{"compound": "Pb2As2STe4", "space_group": "R3m", "method": "rVV10", "formation energy [eV per atom]": -0.17}
{"compound": "ordered Ta0.25Nb0.75VAl", "space_group": "Pmm2", "system": "biaxial ε_∥ = -0.5%, (001) plane", "method": "r²SCAN", "D(E) averaged from about 0.4 eV below to about 0.4 eV above E_F [states/eV per atom]": 0.798, "strain energy E_s [meV atom⁻¹]": 0.767, "average in-plane normal stress (+ tensile, − compressive) [GPa]": -1.570}